Computed values

Q: What does ωB97M-V/SMD//B3LYP-D4 give for the aqueous oxidation of the Si-Si bond of SiF3-SiF3 (a cluster model of silicon) by peracetic acid (with 3 extra water molecules treated explicitly, 1 mol L⁻¹ etchant, oxidation via a multistep mechanism) (remark: this method missed its lab check)?
A: The electronic energy of the third intermediate relative to the separated reactants (with the bond whole) is -80.8 kJ/mol, the electronic energy of the fourth intermediate relative to the separated reactants (with the bond whole) is -80.4 kJ/mol, the electronic energy of the fifth transition state relative to the separated reactants (2 Si-O bonds form, Si-Si breaks and O-O breaks) is -58.8 kJ/mol and the electronic energy of the product complex relative to the separated reactants is -673.3 kJ/mol.

Q: What does ωB97M-V/SMD//B3LYP-D4 give for the aqueous-phase reaction of HF2⁻ with SiF3-Si(OH)3 (Si cluster model) that breaks the Si-Si bond (3 extra explicit H2O, [etchant] = 1 M, associative pathway) (remark: this method missed its lab check)?
A: The electronic energy of the third intermediate relative to the separated reactants (with the bond broken and a new group on the center) is -61.6 kJ/mol, the electronic energy of the fourth transition state relative to the separated reactants (2 H transfers) is -36.8 kJ/mol and the electronic energy of the product complex relative to the separated reactants is -276.7 kJ/mol.

Q: What does ωB97M-V/SMD//B3LYP-D4 give for the aqueous cleavage of the Si-Si bond of Si(NH2)3-SiH3 (a cluster model of silicon-rich nitride) by HF2⁻ (3 extra explicit H2O, [etchant] = 1 M, associative pathway) (remark: this method missed its lab check)?
A: The electronic energy of the third intermediate relative to the separated reactants (with the bond broken and a new group on the center) is -116.2 kJ/mol, the electronic energy of the fourth transition state relative to the separated reactants (H transfer) is -73.1 kJ/mol and the electronic energy of the product complex relative to the separated reactants is -207.5 kJ/mol.